First-principles data

formula, symmetry, functional, result
NbRhPt4, "Cmmm, No. 65", r²SCAN, maximum ρλ over the transport axes 15.8 ×10⁻¹⁶ Ω m²; current spin polarization -3 %
Sc2Pt2Ge3, "Cmcm, No. 63", r²SCAN, maximum ρλ over the transport axes 58.5 ×10⁻¹⁶ Ω m²
CrPN3, "Amm2, No. 38", r²SCAN, maximum ρλ over the transport axes 131 ×10⁻¹⁶ Ω m²
Fe2Pt8Ag, "C2/m, No. 12", r²SCAN, maximum ρλ over the transport axes 18.1 ×10⁻¹⁶ Ω m²; current spin polarization 33 %
Hf3Ni2RhAl3, "P-62m, No. 189", r²SCAN, maximum ρλ over the transport axes 41.1 ×10⁻¹⁶ Ω m²
La4Sn2N, "I4/mmm, No. 139", r²SCAN, maximum ρλ over the transport axes 32.8 ×10⁻¹⁶ Ω m²
LaMgAu2Ga, "I-4m2, No. 119", r²SCAN, maximum ρλ over the transport axes 18.0 ×10⁻¹⁶ Ω m²
SrMg6In6, "Immm, No. 71", r²SCAN, maximum ρλ over the transport axes 25.3 ×10⁻¹⁶ Ω m²
MgZrPd2Cu2Al2, P-4m2, r²SCAN, maximum ρλ over the transport axes 14.2 ×10⁻¹⁶ Ω m²
Sc3PdPtIn3, "P-6, No. 174", r²SCAN, maximum ρλ over the transport axes 26.1 ×10⁻¹⁶ Ω m²
Ba3RhZn3, C2/m, r²SCAN, maximum ρλ over the transport axes 48.4 ×10⁻¹⁶ Ω m²
Mg3Ag2Zn2P4, P-3m1, r²SCAN, maximum ρλ over the transport axes 302 ×10⁻¹⁶ Ω m²
CrFeB, "Ima2, No. 46", r²SCAN, maximum ρλ over the transport axes 30.9 ×10⁻¹⁶ Ω m²
NiAgSb4, "P2_1/c, No. 14", r²SCAN, maximum ρλ over the transport axes 16.7 ×10⁻¹⁶ Ω m²
Ba2MgRh4Sb3, "P-4m2, No. 115", r²SCAN, maximum ρλ over the transport axes 28.4 ×10⁻¹⁶ Ω m²; current spin polarization 12 %
BaPdCu2, "R3m, No. 160", r²SCAN, maximum ρλ over the transport axes 31.1 ×10⁻¹⁶ Ω m²
NbCoAl, "P-62m, No. 189", r²SCAN, maximum ρλ over the transport axes 106 ×10⁻¹⁶ Ω m²; current spin polarization 17 %
W2CoRh5, "Amm2, No. 38", r²SCAN, maximum ρλ over the transport axes 20.7 ×10⁻¹⁶ Ω m²; current spin polarization -32 %
FePd12Cu6, "R-3, No. 148", r²SCAN, maximum ρλ over the transport axes 22.7 ×10⁻¹⁶ Ω m²; current spin polarization 53 %
CaHg2, P6/mmm, r²SCAN, maximum ρλ over the transport axes 17.2 ×10⁻¹⁶ Ω m²
Lu3Pd2Ga9, "Immm, No. 71", r²SCAN, maximum ρλ over the transport axes 43.2 ×10⁻¹⁶ Ω m²
CaPt2Ge2, P4/nmm, r²SCAN, maximum ρλ over the transport axes 94.4 ×10⁻¹⁶ Ω m²
CaPd2Zn10, "Fmmm, No. 69", r²SCAN, maximum ρλ over the transport axes 13.0 ×10⁻¹⁶ Ω m²
Cd2InBi5, Cm, r2SCAN+rVV10, maximum ρλ over the transport axes 25.4 ×10⁻¹⁶ Ω m²